Simulation summary

Task: estimate the r²SCAN+rVV10 result for RbMnS2 (C2/c).
Answer: magnetization M 0.0 μB per atom

Task: estimate the DFT-r2SCAN result for CaMg₂Sr₆ (C2/m).
Answer: magnetization M 0.0 μB per atom

Q: What does r²SCAN+rVV10 give for Ba₂RhZn (P6₃/mmc)?
A: The magnetization M is 0.0 μB per atom.

Measurements on Er (P63/mmc) find a saturation moment per atom of 9 μB.
Task: estimate the r²SCAN+D4 result for elemental erbium (Er) (P6₃/mmc) (remark: 4f moments left out).
Answer: magnetization M 0.6 μB per atom

Q: What does r²SCAN+rVV10 give for Ba₆O₂Rh (C2/m)?
A: The magnetization M is 0.0 μB per atom.

Q: What does DFT-r2SCAN give for O₆Rb₅U (C2/m)?
A: The magnetization M is 0.0 μB per atom.

Task: estimate the r²SCAN+rVV10 result for AuBa₆I₃P₂ (C2/m).
Answer: magnetization M 0.0 μB per atom

Q: What does DFT-r2SCAN give for Co₃Lu (R3̄m)?
A: The magnetization M is 1.1 μB per atom.